{"compound": "GaAl4N5", "space_group": "P63mc", "method": "TASK", "calculated TASK lowest direct band gap minus fundamental band gap [eV]": 0.00}
{"compound": "YInO3", "space_group": "P63cm", "method": "TASK", "calculated TASK lowest direct band gap minus fundamental band gap [eV]": 0.24}
{"compound": "lanthanum yttrium oxide LaY7O12", "space_group": "C2/c, no. 15", "method": "TASK", "calculated TASK lowest direct band gap minus fundamental band gap [eV]": 0.03}
{"compound": "barium silver gallium selenide Ba7AgGa5Se15", "space_group": "P31c, no. 159", "method": "TASK", "calculated TASK lowest direct band gap minus fundamental band gap [eV]": 0.00}